Formula	Case	Method	Remark	Binding energy offset of the yttrium 3d5/2 photoemission peak from the substrate's own peak [eV]
bixbyite (Ia-3) Y2O3 with a hydroxylated (111) face carrying bridging OH at an areal density of 3.1 nm⁻²	surface Y atom (bonded to 5 O, and to 2 C of the adsorbate; 1.6 Å below the adsorbate-free surface's top heavy atom) beside the adsorbed product of the step OH* + aniline → NHPh* + H2O, coverage 0.52 × 10¹⁴ cm⁻²	PBEsol ΔSCF on r²SCAN+rVV10 geometries	its lab check passed, but had no case like this; the product may have lower forms; less sure for a transition metal in a compound	0.17